First-principles data

crystal & case & method & remark & result \\
\hline
4H-SiC & complex of a Ti-for-Si substitution and the F interstitial, 4H polytype, charge 0, spin 1/2, on the quasi-cubic site of Si, about Cs symmetry, nucleus: F with 1 C at 1.43 Å and 1 Ti at 1.87 Å, part of the defect, 1.87 Å from the atom with the most spin & HSE06 hybrid DFT & this charge is never the stable one & net spin within the atom's Voronoi cell 0.018 electrons; integrated p spin density inside the atomic PAW sphere 0.001 electrons \\
m-HfO2 & complex of a Ca-for-Hf substitution and a N-for-O substitution, charge 0, spin 1/2, on the O site with 3 Hf at a mean 2.08 Å, about C1 symmetry, nucleus: Hf with 7 O at 2.07 to 2.24 Å and 1 N at 2.28 Å, 2.28 Å from the atom with the most spin & PBEsol on HSE06 geometries & - & net spin within the atom's Voronoi cell -0.008 electrons \\
Si & complex of Pt at a substitutional site and Te at a substitutional site, charge +1, spin 1/2, about Cs symmetry, nucleus: Si with 3 Si at 2.32 to 2.36 Å and 1 Pt at 2.33 Å, 2.33 Å from the atom with the most spin & r2SCAN on HSE06 geometries & - & net spin within the atom's Voronoi cell 0.193 electrons \\